Compound; Symmetry; Method; n-region electron density-of-states mass m_de [m₀]; Calculated minimum direct gap minus fundamental gap [eV]
Ag3CuZnBeSi2Se7S; P1, #1; HSE06 with spin-orbit coupling; 0.21; 0.01